Simulation summary

We ran rev-vdW-DF2//r2SCAN+rVV10 on the reaction O-H* + MoO2Cl2 → O-MoO2Cl* + HCl (first ligand exchange) on Si(111), with one OH on each top Si atom (1.15 nm² surface cell) (remark: not checked against measurements) and found that its adsorption energy before reaction (negative if bound) is -0.84 eV, its reaction energy with both reactants and products at infinite separation is -0.38 eV, its reaction energy from separated reactants to adsorbed products, before desorption is -0.70 eV and its energy needed to release the adsorbed product into the gas phase is 0.32 eV.
We ran rev-vdW-DF2//r2SCAN+rVV10 on the reaction OH* + EtSH → SEt* + H2O (surface group's replacement) on a-SiO2 with 4.1 OH/nm² (1.45 nm² surface cell) (remark: not checked against measurements; one patch of a glass that a learned potential made) and found that its adsorption energy before reaction (negative if bound) is -0.76 eV, its reaction energy with both reactants and products at infinite separation is 0.63 eV, its energy change from the separated reactants to the separated products, at the energetically preferred site found is 0.32 eV, its reaction energy from separated reactants to adsorbed products, before desorption is 0.23 eV and its energy needed to release the adsorbed product into the gas phase is 0.40 eV.